formula, case, theory, remark, result
reaction MoH(Cp)* → MoH* + (Cp)* on Mo(110), -, harmonic transition-state theory on optB88-vdW//rev-vdW-DF2, "the same calculation in rev-vdW-DF2 missed its lab check on barriers; an adsorbate's ring lies on the surface, and has nearly left its metal", log₁₀ of the forward rate constant kf (s⁻¹) at 200 °C 8.9; log₁₀ of the forward rate constant kf (s⁻¹) at 300 °C 9.6; log₁₀ of the forward rate constant kf (s⁻¹) at 400 °C 10.1
the reaction CpH* → (Cp)* + H* on Ir(100), -, harmonic transition-state theory on rev-vdW-DF2, this method missed its lab check on barriers, "log₁₀ of the forward rate constant kf (s⁻¹) at 200 °C 11.2; log₁₀ of the forward rate constant kf (s⁻¹) at 300 °C 11.6; log₁₀ of the forward rate constant kf (s⁻¹) at 400 °C 11.9; log10 of the reverse rate constant in s⁻¹ at 300 °C, per site at unit coverages 3.6; log10 of the reaction probability per incident gas molecule at 300 °C 0.0"
the reaction SiHBr2* → SiBr2* + H* on Si-terminated Mo5Si3(110), -, harmonic transition-state theory on optB88-vdW//rev-vdW-DF2, the same calculation in rev-vdW-DF2 missed its lab check on barriers, "log₁₀ of the forward rate constant kf (s⁻¹) at 200 °C 6.3; log₁₀ of the forward rate constant kf (s⁻¹) at 300 °C 7.5; log₁₀ of the forward rate constant kf (s⁻¹) at 400 °C 8.4; log10 of the reverse rate constant in s⁻¹ at 300 °C, per site at unit coverages 5.9"
"step Al(C2H5)3* → Al(C2H5)2* + C2H5* on the θ phase of CuAl2, (101) facet, Al/Cu-terminated", -, harmonic transition-state theory on RPBE//rev-vdW-DF2, "it probably has a faster way to split; no saddle, as the path falls straight to the products", "log₁₀ of the forward rate constant kf (s⁻¹) at 200 °C 11.3; log₁₀ of the forward rate constant kf (s⁻¹) at 300 °C 11.4; log₁₀ of the forward rate constant kf (s⁻¹) at 400 °C 11.5; log10 of the reverse rate constant in s⁻¹ at 300 °C, per site at unit coverages 6.0; log10 of the reaction probability per incident gas molecule at 300 °C -7.7"
reaction Cu(dmap)2* → Cu(CH3N(CH3)CH2C(CH3)O)(dmap)* + H* on Al/Cu-terminated η2-CuAl(001) (axes b < c < a), dmap: 1-dimethylamino-2-propoxide, harmonic transition-state theory on RPBE//rev-vdW-DF2, it probably has a faster way to split, "log₁₀ of the forward rate constant kf (s⁻¹) at 200 °C -0.6; log₁₀ of the forward rate constant kf (s⁻¹) at 300 °C 2.0; log₁₀ of the forward rate constant kf (s⁻¹) at 400 °C 3.9; log10 of the reverse rate constant in s⁻¹ at 300 °C, per site at unit coverages 8.3; log10 of the reaction probability per incident gas molecule at 300 °C 0.0"
Al(N(CH3)2)F* → Al(N(CH3)2)* + F* on the Al-terminated D0_23-ZrAl3(110) surface, -, harmonic transition-state theory on RPBE//rev-vdW-DF2, -, "log₁₀ of the forward rate constant kf (s⁻¹) at 200 °C 5.2; log₁₀ of the forward rate constant kf (s⁻¹) at 300 °C 6.5; log₁₀ of the forward rate constant kf (s⁻¹) at 400 °C 7.4; log10 of the reverse rate constant in s⁻¹ at 300 °C, per site at unit coverages 11.2"
reaction Ni(cyclo[CCHCHCHCH])(Cp)* → Ni(Cp)* + cyclo[CCHCHCHCH]* on Al-terminated Ni2Al3(10-11), -, harmonic transition-state theory on rev-vdW-DF2, "this method missed its lab check on barriers; the barrier may be too low, as DFT didn't follow the whole path", "log₁₀ of the forward rate constant kf (s⁻¹) at 200 °C 10.5; log₁₀ of the forward rate constant kf (s⁻¹) at 300 °C 11.1; log₁₀ of the forward rate constant kf (s⁻¹) at 400 °C 11.5; log10 of the reverse rate constant in s⁻¹ at 300 °C, per site at unit coverages 4.5"
the reaction Ta(CH3O)4(NH2)* → Ta(CH3O)3(NH2)* + CH3O* on N-terminated ε-TaN(10-11), -, harmonic transition-state theory on r2SCAN+rVV10//rev-vdW-DF2, the same calculation in rev-vdW-DF2 missed its lab check on barriers; a bond is so stretched that an adsorbate may be little more than its pieces, log₁₀ of the forward rate constant kf (s⁻¹) at 200 °C 11.9; log₁₀ of the forward rate constant kf (s⁻¹) at 300 °C 12.1; log₁₀ of the forward rate constant kf (s⁻¹) at 400 °C 12.2